C2 Hf1 Si1 in R3m | DFT (PBEsol) (remark: doubtful) | mean clamped-ion dielectric constant: 12.32 | n_∞ (orientational average): 3.510
ordered Sn0.5Ge0.5O2 in Pnc2 | DFT (PBEsol) | mean clamped-ion dielectric constant: 4.800 | n_∞ (orientational average): 2.191
Cd1 Mg1 O3 Zn1 in Cm | DFT (r2SCAN) | mean clamped-ion dielectric constant: 4.043 | n_∞ (orientational average): 2.011
Ag2 Ga2 S3 Se1 in C2 | DFT (PBEsol) (remark: doubtful) | mean clamped-ion dielectric constant: 8.152 | n_∞ (orientational average): 2.855